Nb (Im-3m, No. 229), H-N interstitial pair, supercell, N_sites = 108 by RPBE on rescaled r2SCAN geometries (remark: not checked against measurements; the interaction reaches far, so further shells and periodic images may matter; only an order of magnitude, with no vibrational entropy) → log10 of the equilibrium association constant K = [XY]/([X][Y]) in dilute solution at 100 °C (pair and free-solute concentrations per host atom) 1.4, log10 of the equilibrium association constant K = [XY]/([X][Y]) in dilute solution at 400 °C (pair and free-solute concentrations per host atom) 1.1
thermal atomic layer deposition of molybdenum on Mo(111) from alternating pulses of MoO2(acac)2 and B2H6, doses: 10 Pa for 2 s then 100 Pa for 10 s, with 5 s purges, acac: acetylacetonate by a mean-field microkinetic model on rev-vdW-DF2 (worse than guessing on published processes) (remark: this model missed its lab check; the precursor already loosens a ligand as it lands; the model has no sink for the precursor's carbon, so any that stays limits growth; saturation is unsure, as dense layers rebuild the surface; no growth of Mo, with solid B favoured; that may be false, as this functional puts deposition too far uphill; not yet steady) → net areal density of Mo atoms added per cycle at 300 °C 0.00 atoms/nm²
wurtzite AlN, nearest-neighbor H_i–Sc_Al pair, charge +1, atom: Al with 4 N at 1.85 to 1.96 Å, 2.0 Å from the defect by r²SCAN → QTAIM atomic charge of Al in the ground state 2.39 e, shift in the QTAIM atomic charge of Al from its value in the defect-free crystal -0.01 e
Si vacancy near the interface of nitrided SiO2 on Si0.75Ge0.25(110) strained to Si, d_int = 2.7 Å in Si0.75Ge0.25 (interface #1), 1NN shell: 2 Ge, 2 Si by TASK (remark: one site in one model; shallow levels aren't counted; a nearby site is lower; a lower state of another sort isn't counted; the defect moves or rebonds away from this site; includes a wider rearrangement of the stack; its rebonding leaves an atom further out short of a bond) → equilibrium trap charge state with the Fermi level at Ev of Si0.75Ge0.25 0.00 e, charge state with the lowest formation energy for EF at the CBM of Si0.75Ge0.25 -2 e
SiO2 (P3121, No. 152), cleavage along the (10-10) plane, α-quartz structure, a corrugated cut whose sides interlock by 1.15 Å, with O outermost on both sides, reconstructed in a cell of 7.31 × 7.31 Å at 96° by HSE06 on r2SCAN geometries (remark: not checked against measurements; the slab may have begun to change phase, so it may depend on the thickness; may depend on the slab's thickness) → relaxed work of separation W_sep for the lowest-energy structure found with r2SCAN (both surfaces combined) 1.788 J/m²
monoclinic HfO2, nearest-neighbor Zr_Hf–Mg_Hf pair, defect charge -1, electron spin 1/2, point symmetry ~C1 by DD-PBE0 on HSE06 geometries (remark: this charge is never the stable one) → total spin-up minus spin-down population of the Hf atoms -0.03 electrons, total spin-up minus spin-down population of the Mg atoms 0.00 electrons, total spin-up minus spin-down population of the O atoms 1.03 electrons, total spin-up minus spin-down population of the Zr atoms 0.00 electrons
amorphous In-Ga-Zn-O (In:Ga:Zn = 2:1:2), Zn atom (bonded to 4 O; 3.48 Å from the defect) at an O vacancy with one H 2.9 Å away (charge -1; as H on metal; the missing O was bonded to 2 Ga and 1 Zn; the metals nearest to the vacant site are In at 2.1 Å, In at 2.1 Å, Zn at 2.2 Å, Zn at 3.3 Å and Ga at 3.4 Å) by r²SCAN (remark: not checked against measurements; a learned potential made the glass; it may ionize in a larger cell; metals trap two of the electrons, and in HSE06 such forms are almost never as stable as charge +1; includes a lasting rearrangement of the glass; without the cell's charged background, about 0.2 eV higher per unit of positive charge; with the core hole its sign may differ) → initial-state Zn 1s binding energy relative to the average for zinc in the defect-free film 0.05 eV, initial-state chemical shift of the Zn 1s XPS binding energy from the same atom's defect-free value 0.03 eV
VN (P-6m2, No. 187), Be impurity, rich limits from the elemental reference phases or the onset of spontaneous vacancy formation, neglecting secondary compound phases by PBEsol on r2SCAN geometries (remark: the same calculation in r2SCAN missed its lab check; a structure wasn't relaxed in its final electronic state; this route is in doubt) → equilibrium activation energy for diffusion by the V vacancy mechanism, relative to its most stable site (V-rich limit) 8.01 eV, equilibrium activation energy Q for diffusion via N vacancies in the V-rich limit, measured from its lowest-energy site 5.13 eV, equilibrium activation energy Q for diffusion via V vacancies in the N-rich limit, measured from its lowest-energy site 3.62 eV, equilibrium activation energy for diffusion by the N vacancy mechanism, relative to its most stable site (N-rich limit) 11.76 eV
oxidative attack of H2O2 on the Si–Si bond of Si(SiH3)F2–SiH3 (a cluster representing silicon) in water, 1 M etchant, +4 explicit H2O, multi-step oxidation by LC-ωPBE-D3(BJ)/SMD//B3LYP-D4 (remark: this method missed its lab check) → ΔG‡ at 25 °C (maximum rise in G from the reactants or any prior minimum) 73.7 kJ/mol, log10(k_Eyring/s⁻¹) per bond at 25 °C with 1 mol/L etchant -0.1
α-Al2O3, nearest-neighbor Zr_Al–C_O pair, charge +1, atom: O with 3 Al at 1.81 to 2.11 Å and 1 Zr at 1.98 Å, 2.0 Å from the defect by PBEsol ΔSCF on r2SCAN geometries (remark: such values missed their lab check) → O 1s core-electron binding energy shift (ΔCEBE) relative to the pristine lattice 0.19 eV
reaction Ti(CH3CH(CH3)O)2* → TiO(CH3CH(CH3)O)* + CH3CHCH3* on N/Ti-terminated TiN(100) by r2SCAN+rVV10//rev-vdW-DF2 (remark: this method puts whole depositions too far uphill) → ΔE of reaction with adsorbates at infinite separation -0.47 eV
hexagonal La2O3, C_O, spin-polarized, total moment 1 μB at charge state +3 and 2 μB at charge state +2, not the lowest-energy structure but a metastable one at charge state +3 by HISS + one-dimensional multiphonon theory with HSE06 coupling (remark: one charge is never the lowest (negative U); the host also self-traps holes; such values missed their lab check badly, and real capture can be far faster) → direct nonradiative multiphonon hole capture cross section at T = 300 K, initial charge state +2 1e-21 cm²
NbSi2 (P6222, No. 180), isolated 0.79 nm thick (10-10) slab, atomic layers: 11, termination: Si on both faces, as-cut spacing to next Si layer: 0.66 Å by r²SCAN (remark: not checked against measurements) → energy ΔE above the bulk crystal at T = 0 K with diamond-phase Si as the reservoir for atoms in excess of stoichiometry 0.458 eV atom⁻¹, nominal-area surface energy γ (0 K, excess atoms at the chemical potential of bulk Si in the diamond structure) 1.97 J/m²
Cu at the Σ3 (111)[1-10] symmetric tilt grain boundary in bcc W, one solute atom per 0.70 nm² by r²SCAN (remark: this method missed its lab check) → lowest segregation energy, referenced to a substitutional site in bulk W (negative values favour segregation) -1.49 eV
an O vacancy with added S near the interface of HfO2 on Si(001), 0.3 Å into the amorphous HfO2 from interface 1, the upper (001) face of Si against HfO2 by TASK (remark: one site in one model; shallow levels aren't counted; includes a wider rearrangement of the stack) → stable defect charge at EF − EV = 0, with EV that of Si 2 e, defect charge state with the Fermi level at the Si conduction band edge 0.00 e
Cu2O(111) at zero adsorbate coverage, reaction Cu* + HCl(g) + PMe3(g) → Cu vacancy holding 1 H + CuCl(PMe3)(g) at a top Cu atom (originally bonded to 1 O), 1.24 nm² surface cell by HSE06-D3(BJ)//r2SCAN+rVV10 (remark: not checked against measurements; its electronic state is in doubt) → overall reaction energy, normalised to the number of atoms removed -0.06 eV
Ge(100)-(2×1), with one H on each dimer atom, reaction Ge-H* + WF6 → Ge-F* + WHF5 (ligand's swap with surface hydrogen), 1.28 nm² cell by rev-vdW-DF2//r2SCAN+rVV10 (remark: not checked against measurements) → adsorption energy before reaction (negative if bound) -0.30 eV, reaction energy ΔE, separated reactants → separated products 1.22 eV, energy of the adsorbed products relative to the separated reactants, before desorption 0.54 eV, desorption energy of the volatile product 0.68 eV
monoclinic ZrO2, nearest-neighbor La_Zr–Al_Zr pair, charge -1, spin 1/2, about C1 symmetry, nucleus: O with 1 O at 2.12 Å and 3 Zr at 2.13 to 2.17 Å, 2.12 Å from the atom with the most spin by DD-PBE0 on HSE06 geometries (remark: this charge is never the stable one) → isotropic ¹⁷O hyperfine constant A_iso -69.0 MHz, ¹⁷O anisotropic HFCC A_aniso (A∥ = A_iso + 2A_aniso) -76.3 MHz, quadrupolar coupling constant χ of oxygen-17 -6.40 MHz, net unpaired spin inside the atomic Voronoi polyhedron 0.465 electrons
6-atom titanium cluster on the bare (110) surface of rutile TiO2, lowest-energy isomer identified, without surface reaction by r2SCAN+rVV10 (remark: this method missed its lab check; a larger cell may hold a lower, longer shape; rests on an intact structure that is metastable against reacting with the surface; depends on the slab's thickness) → formation energy per metal atom (reference: bulk metal) 0.25 eV, Eb = (E_slab + n E_atom − E_cluster/slab)/n 4.63 eV, E_4 + E_2 − EN (adsorbed clusters, N the total number of atoms) -2.08 eV, E_3 + E_3 − EN (adsorbed clusters, N the total number of atoms) -1.51 eV
Si4O5N2-on-silicon system with (001) substrate orientation, Si atom (bonded to 1 H at 1.47 Å, 2 O at 1.64 to 1.68 Å and 1 N at 1.76 Å; bonded to the added H; 1.7 Å into the amorphous Si4O5N2 from the interface) at an O vacancy with added H (charge 0; spin moment 1 μB; 0.3 Å into the amorphous Si4O5N2 from the interface) in a stack by r2SCAN ΔSCF on HSE06 geometries (remark: atoms' shifts narrowly missed their lab check; one small model of the interface; the mean of any spin-split line; the frozen core made Si's shifts 12% too large in test molecules) → XPS binding-energy shift of Si 2p from the same atom's defect-free value -0.65 eV
the reaction Ru(acac)2(CO)2* → Ru(CH3C(O)CHC(CH2)O)(acac)(CO)2* + H* on Ru(0001) precovered with 4.4 C2H5 per nm², 1.59 nm² cell, acac: acetylacetonate by harmonic transition-state theory on optB88-vdW//rev-vdW-DF2 (remark: the same calculation in rev-vdW-DF2 missed its lab check on clean surfaces' barriers; the layer rearranges into a higher form than its reference, and a lower one may exist; the search may have missed a lower arrangement of the layer; any barrier to entering the layer is left out; may be too fast, as any rise to the separated fragments isn't counted) → log10 of the reactive sticking coefficient at 300 °C, neglecting site blocking by the layer 0.0
Pbcn-phase Hf0.5Zr0.5O2 with Sc and Mo substituting 12.5% and 6.25% of the cations, respectively, σ = 0, single SQS configuration, Hf13Zr13Sc4Mo2O64 by r²SCAN (remark: not checked against measurements) → energy difference from the polar Pca2_1 phase, E − E(Pca2_1) 14.5 meV per formula unit
Zn-doped SiGe (F-43m, 3.7×10²⁰ cm⁻³, 1.56% of Ge sites substituted), ordered alloy, neutral dopants in a periodic supercell, undoped r2SCAN lattice parameters, without SOC by TASK on r2SCAN geometries (remark: not checked against measurements) → energy of the VBM above the Fermi level for the undoped host at the same hole concentration, assuming rigid bands 0.329 eV, N(EF) of the undoped host with rigid bands at the same hole concentration 3.6e+21 per eV per cm³
CHN(CH)CHCHN* → CHN(C)CHCHN* + H* on Co/Si-terminated CoSi2(110) by optB88-vdW//rev-vdW-DF2 (remark: the same calculation in rev-vdW-DF2 missed its lab check) → Ea from the adsorbed reactant 0.97 eV